{"compound": "IrCoGe4", "space_group": "P4/mmm, #123", "system": "platinum substituting for iridium, 1 of 4 replaced", "method": "r2SCAN+SOC", "remark": "doubtful: it includes the strain energy of another functional's geometry", "substitution energy E_sub [eV]": -0.39}